{"compound": "clean Cu(100) surface", "system": "surface Cu atom (bonded to 8 Cu, and to Cl of the adsorbate; 0.1 Å above the adsorbate-free surface's top heavy atom; one of 3 alike) beside reacted SiHCl3 (split into Cl2HSi (on Cu) and Cl (on Cu)), 0.99 nm⁻² coverage", "method": "r2SCAN+rVV10", "remark": "other products may be lower", "length of the shortest copper–copper bond [Å]": 2.48, "longest Cu–Cu bond [Å]": 2.64, "Cu–Cl(ads) bond length [Å]": 2.42}
{"compound": "orthorhombic Pca2₁ ZrO₂", "system": "film orientation (101), biaxial strain -1%, switching mode uniform, path with polar and spacer layers exchanged", "method": "DFT-r2SCAN", "remark": "not checked against measurements; another path to the same state is lower", "energy barrier for polarization reversal [meV per formula unit]": 45.2}
{"compound": "Si₀.₅Ge₀.₅(100) with OH at each dimer's Si site and H at its Ge site, arranged on alternate sides of the dimer row", "system": "band of the bend of GeH bonded to three Si (2 modes per cell) at the reacting site before the step O-H* + SiMe3(NMe2) → O-SiMe3* + HNMe2, 1.2 nm² surface cell", "method": "rev-vdW-DF2", "remark": "not checked against measurements; one random arrangement of the alloy", "surface-normal component of the infrared intensity per cell [km/mol]": 1.1}
{"compound": "cubic indium oxide", "system": "Al–Al complex (Al_{In}–Al_{In}), charge +1, spin 1/2, on the In site with 6 O at a mean 2.18 Å and the In site with 6 O at a mean 2.19 Å, about C1 symmetry, nucleus: Al with 6 O at 1.88 to 2.13 Å, part of the defect, 1.88 Å from the atom with the most spin", "method": "PBEsol on HSE06 geometries", "remark": "the isotropic part lacks core polarization", "²⁷Al Fermi contact coupling A_iso [MHz]": -21.7, "axial part b of the aluminum-27 hyperfine interaction (A∥ = A_iso + 2b) [MHz]": 0.67}
{"compound": "the aqueous cleavage of the Si-Si bond of SiH2(SiH3)-SiH3 (a cluster model of silicon) by water", "system": "4 further explicit waters, in pure water, direct path with no adduct", "method": "LC-ωPBE-D3(BJ)/SMD//B3LYP-D4", "remark": "this method missed its lab check", "ΔG of the reactant complex vs. separated reactants (25 °C) [kJ mol⁻¹]": 25.7, "transition-state free energy relative to infinitely separated reactants at 25 °C (Si–O bond forms as Si–Si bond breaks, with 4 H transfers) [kJ mol⁻¹]": 135.7, "G(product complex) − G(separated reactants) at 25 °C [kJ mol⁻¹]": -32.3}
{"compound": "wurtzite gallium nitride", "system": "Li–F complex (Li_{Ga}–Fᵢ), spin-polarized, total moment 1 μB at charge state -2 and 0 μB at charge state -3", "method": "DFT-r2SCAN", "remark": "the pair isn't bound at some charges; such values missed their lab check", "lattice relaxation energy in charge state -2, starting from the relaxed structure of charge state -3 [eV]": 0.71, "Huang-Rhys parameter for charge state -2, from the relaxed geometry of charge state -3": 20, "ħΩ (charge -2, -2/-3 configuration coordinate) [meV]": 31, "lattice relaxation energy in charge state -3, starting from the relaxed structure of charge state -2 [eV]": 1.00, "Huang-Rhys parameter for charge state -3, from the relaxed geometry of charge state -2": 25, "ħΩ (charge -3, -2/-3 configuration coordinate) [meV]": 36}
{"compound": "non-polar orthorhombic (Pbcn) HfO2 with N on 3.12% of the anion sites and F on 3.12% of the anion sites", "system": "no applied stress or strain, modeled with a Hf₃₂O₆₀N₂F₂ cell", "method": "DFT-r2SCAN", "remark": "not checked against measurements", "pseudocubic short-axis length [Å]": 4.919, "b_pc (a_pc ≤ b_pc ≤ c_pc) [Å]": 5.229, "max(a_pc, b_pc, c_pc) [Å]": 5.733}
{"compound": "P-for-Si substitution at a Si dangling bond whose Si is back-bonded to two C and one N, near the nitrided SiO₂/4H-SiC(11-20) interface", "system": "4H-SiC side, 0.7 Å from interface no. 2", "method": "DFT-r2SCAN", "remark": "one site in one model; the same calculation in HSE06 missed its lab check", "(+1/0) charge transition level above the VBM of 4H-SiC [eV]": 0.24}
{"compound": "sapphire (alumina)", "system": "F–La complex (F_{O}–La_{Al}), charge -1, atom: O with 3 Al at 1.83 to 1.86 Å, 1 F at 2.22 Å and 1 La at 2.59 Å, 2.2 Å from the defect", "method": "HSE06 ΔSCF on r2SCAN geometries", "remark": "such values missed their lab check", "ΔBE(O 1s) vs. defect-free bulk [eV]": -1.30}
{"compound": "beta-gallium oxide", "space_group": "C2/m", "system": "Cl–Mg complex (Cl_{O}–Mg_{Ga}), most stable configuration of each charge state", "method": "DFT-HSE06", "remark": "not checked against measurements", "relaxation volume ΔV_rel of the +1 charge state, Fermi energy at the valence band edge [Å3]": 13.5, "charge-state +1 relaxation volume, Fermi level pinned to the conduction band edge [Å3]": 20.9}
{"compound": "HZO (HfZrO₄)", "space_group": "Pc", "system": "Sr–Y complex (Sr_{Hf}–Y_{Hf}), polar orthorhombic phase, Hf and Zr in alternate (001) planes, charge -1, atom: Sr with 8 O at 2.33 to 3.00 Å, part of the defect", "method": "PBEsol ΔSCF on r2SCAN geometries", "remark": "such values missed their lab check, which had only other elements", "Sr 3d core-level shift with respect to Sr_Hf in the -2 charge state [eV]": 1.04}
{"compound": "AlN(0001) (top-layer Al sites: 75% Al-OH, 25% Al-H₂O)", "system": "etch step *Al + *OH + HCl(g) + H2O(g) → *Al-Cl + H2O(g) + H2O(g) (HCl turning OH into H2O, with H2O as the proton's relay), cell area 1.00 nm²", "method": "HSE06-D3(BJ)//r2SCAN+rVV10", "remark": "not checked against measurements; a better way to the gas may need less; other bonds change too; the polar slab has an unscreened field; the product has a lower form; the product is barely a minimum; the surface is metastable, as it has a lower form", "ΔE_des for removal of both gas-phase products [eV]": 2.65}
{"compound": "a-In-Zn-O (cation ratio In:Zn = 2:1)", "system": "In atom (bonded to 6 O; 2.78 Å from the defect) at interstitial H (charge +1; as a hydroxyl; nearest metals In at 2.5 Å, In at 2.6 Å, Zn at 2.7 Å, In at 2.8 Å and Zn at 2.9 Å)", "method": "DFT-r2SCAN", "remark": "such values missed their lab check, which had only other elements; a learned potential made the glass", "¹¹⁵In nuclear quadrupole coupling constant (C_Q) [MHz]": 167, "η (EFG)": 0.40}
{"compound": "gaseous SbCl2(NHtBu)", "system": "name: (tert-butylamido)dichloroantimony", "method": "ωB97M-V//ωB97X-D3(BJ)", "remark": "not checked against measurements", "vertical ionization energy [eV]": 9.06, "AEA [eV]": 1.49, "vertical electron detachment energy of the anion [eV]": 2.93}
{"compound": "hydroxylated anatase TiO₂(001) slab with 4.7 terminally bound OH per nm² of surface", "system": "F atom (bonded to 2 Ti of the surface) of reacted NF3 (split into NO (with O from the slab, with no bond to the surface) and 3 × F (on Ti)), 0.78 nm⁻² coverage", "method": "r2SCAN ΔSCF on r2SCAN+rVV10 geometries", "remark": "not checked against measurements; the real surface's full reconstruction is left out; other products may be lower", "F 1s core-level shift (CLS) from the line of F bound to N in gas-phase NF₃ [eV]": -4.25, "ΔBE_initial(F 1s) vs. F bonded to N in NF₃(g) [eV]": -2.02, "electronic relaxation part of the fluorine 1s XPS shift, referenced to F attached to N in NF₃ vapour [eV]": -2.23}
{"compound": "trinickel aluminide (Ni₃Al)", "space_group": "Pm-3m", "system": "randomly placed interstitial O atoms, defect-to-lattice-site ratio 5.8:100, initial spin moments aligned parallel, no thermal displacements, directional average, majority and minority spin channels as parallel resistors", "method": "PBEsol + Kubo-Greenwood", "remark": "not checked against measurements; spin mixing could raise it; any ferromagnetism of this host is weak, and may not be real", "electrical resistivity in the T → 0 limit [μΩ·cm]": 121, "ratio of residual resistivity ρ_0 to defect content [μΩ cm per % of sites]": 21}